DFT results

1. monoclinic zirconia (P2<sub>1</sub>/c), Cr<sub>Zr</sub> center, charge -1, spin 3/2, about C1 symmetry, nucleus: Zr with 7 O at 2.05 to 2.27 Å, 3.12 Å from the atom with the most spin: PBEsol on HSE06 geometries (remark: hardly checked against measurements for such a metal; the isotropic part lacks core polarization) ⁹¹Zr anisotropic hyperfine coupling constant b (A∥ = a + 2b) -0.42 MHz
2. HZO (Pc), La<sub>Hf</sub> center, polar orthorhombic phase, Hf and Zr in alternate (001) planes, charge +1, spin 1, about C1 symmetry, nucleus: Zr with 7 O at 2.03 to 2.28 Å, 8.3 Å from the atom with the most spin: PBEsol on HSE06 geometries (remark: a lower, rearranged state exists; the defect's images may have set the spin's place; the isotropic part lacks core polarization) ⁹¹Zr anisotropic hyperfine coupling constant b (A∥ = a + 2b) -2.95 MHz